First-principles data

Formula & Space group & Case & Theory & Remark & Electronic DOS in a window of about ±0.4 eV centered on the Fermi energy [states/eV per atom] \\
\hline
HfNb3O8 & C2/m & on the lattice of HfV3O8 & DFT (LDA) & - & 0.518 \\
MoReS$_{2}$Te$_{2}$ & Pm & at a pressure of 4 GPa & PBE+D3(BJ) & doubtful: the average over energy may be far from the value at the Fermi level itself, and can even change the other way & 0.230 \\